1. Ca3In2Ge3O12 [Ia-3d]: r2SCAN zz component of the O electric-field-gradient tensor in its principal axis system 9.81 ×10²¹ V/m², electric field gradient asymmetry η at the oxygen nucleus 0.42, O quadrupolar coupling constant C<sub>Q</sub> (absolute value) 6.07 MHz, highest pure quadrupole resonance frequency of oxygen 1.77 MHz
2. F<sub>16</sub>Ga<sub>2</sub>Sr<sub>5</sub> [Ccce, No. 68]: r2SCAN formation energy -3.79 eV atom⁻¹
3. Cl<sub>8</sub>Li<sub>2</sub>MnSr [P-1, No. 2]: r2SCAN+U+rVV10 shifted to the HSE06 gap refractive index in the long-wavelength limit 2.00, high-frequency relative permittivity 4.00, index of refraction at 589 nm 2.15, long-wavelength birefringence 0.057, birefringence value (Δn) at λ = 589 nm 0.267, photon energy at which the direct absorption coefficient reaches 1 μm⁻¹ 1.78 eV
4. La<sub>3</sub>S<sub>2</sub>Te<sub>2</sub> [C2/m, No. 12]: r2SCAN+rVV10 Bader volume averaged over La sites 23.3 Å^3, Bader volume averaged over Te sites 50.0 Å^3, Bader volume averaged over S sites 34.8 Å^3
5. FeO<sub>6</sub>SnSr<sub>2</sub> [P4/mmm, No. 123]: r2SCAN+U hyperbolic bandwidth 0.71 eV, interband ε<sub>2</sub> averaged over 800–2500 nm 1.4
6. YbNi4Ga [Cmmm]: r2SCAN Bader volume averaged over Yb sites 14.6 Å^3, Bader volume averaged over Ni sites 13.4 Å^3, Bader volume averaged over Ga sites 13.9 Å^3
7. AgH<sub>6</sub>IrK<sub>2</sub> [P-3m1, No. 164]: r2SCAN H 1s orbital occupancy per atom 1.3, centre of gravity of the occupied H 1s states with respect to the top of the valence band -2.75 eV
8. Ca<sub>2</sub>O<sub>6</sub>PtSc [P2<sub>1</sub>/c, No. 14]: r2SCAN computed bandgap energy 0.00 eV
9. BaIn<sub>12</sub>Ir<sub>6</sub> [R-3m, No. 166]: r2SCAN plasma frequency ω<sub>p</sub> 3.25 eV, √⟨v_F²⟩ 5.22 ×10⁵ m/s, product of resistivity and mean free path 26.0 ×10⁻¹⁶ Ω m², min. plasma freq. 3.02 eV, maximum plasma energy ħω_p 3.36 eV, ρ<sub>0λ</sub> along the best axis 24.7 ×10⁻¹⁶ Ω m²
10. Ni<sub>2</sub>Sc<sub>2</sub>Sn [Cmmm, No. 65]: r2SCAN bare intraband plasma frequency ħω_p 4.79 eV, minimum unscreened ħω_p over polarizations 3.05 eV, lowest volume plasmon energy E<sub>p</sub> 14.04 eV, localised surface plasmon Q factor (−ε<sub>1</sub>/ε<sub>2</sub>) for 633 nm light 0.04, absorptance averaged over the solar spectrum in the opaque limit 42 %, fraction of daylight transmitted by a 10-nm-thick film 30 %
11. La6PN4 [Cmcm]: r2SCAN stiffness coefficient c<sub>11</sub> 163 GPa, stiffness coefficient c<sub>12</sub> 53.2 GPa, stiffness coefficient c<sub>13</sub> 52.8 GPa, stiffness coefficient c<sub>22</sub> 142 GPa, stiffness coefficient c<sub>23</sub> 60.3 GPa, stiffness coefficient c<sub>33</sub> 124 GPa
12. C26H26Br2N4O2 [P-1]: r2SCAN+rVV10 nearest-neighbour C–H distance 1.08 Å, nearest-neighbour C–O distance 1.22 Å, nearest-neighbour C–N distance 1.32 Å, closest C–C contact distance 1.33 Å, nearest-neighbour C–Br distance 1.90 Å